Calculated properties

Hf(NH₃)F₃* → HfF₃* + NH₃* on Hf/N-terminated HfN(100)
functional: r2SCAN+rVV10//rev-vdW-DF2
remark: this method puts whole depositions too far uphill
reaction energy for separately adsorbed reactants and products: -0.17 eV

the reaction N2H4* → NH2NH* + H* on Ir(211) precovered with 1.6 acac per nm², 1.82 nm² cell, acac: acetylacetonate
functional: RPBE//rev-vdW-DF2
remark: not checked against measurements; the layer rearranges into a higher form than its reference, and a lower one may exist; the layer has a lower arrangement that the search missed; the search may have missed a lower arrangement of the layer
reaction energy for separately adsorbed reactants and products: -0.36 eV

step Ru(c-CH₂CHCHCHCHCH)(CO)₃(ad) → Ru(CO)₃(ad) + c-CH₂CHCHCHCHCH(ad) at the Al/Ru-terminated (110) face of RuAl
functional: r2SCAN+rVV10//rev-vdW-DF2
remark: this method puts whole depositions too far uphill; a ligand is bound by another atom than usual; the slab's lower magnetic state isn't used
reaction energy for separately adsorbed reactants and products: -0.66 eV

the reaction Ru(Me-amd)2(CO)2* → Ru(Me-amd)(CO)2* + Me-amd* on Ru(0001), Me-amd: N,N'-dimethylacetamidinate
functional: RPBE//rev-vdW-DF2
remark: this method puts whole depositions too far uphill; a ligand is bound by another atom than usual
reaction energy for separately adsorbed reactants and products: -0.78 eV

surface reaction Si₂H₆_ad → SiH₃SiH₂_ad + H_ad on Si-terminated MoSi₂(112) (tetragonal phase) in the presence of 4.8 coadsorbed Cl per nm², 1.24 nm² surface supercell
functional: r2SCAN+rVV10//rev-vdW-DF2
remark: not checked against measurements; the surface itself rearranges; the layer rearranges into a higher form than its reference, and a lower one may exist
reaction energy for separately adsorbed reactants and products: -0.51 eV

conversion of surface-bound CH₃OH to surface-bound CH₂OH and one H adatom on Rh(111) with acac preadsorbed at an areal density of 1.9 nm⁻², 1.57 nm² cell, acac: acetylacetonate
functional: optB88-vdW//rev-vdW-DF2
remark: not checked against measurements
reaction energy for separately adsorbed reactants and products: 0.33 eV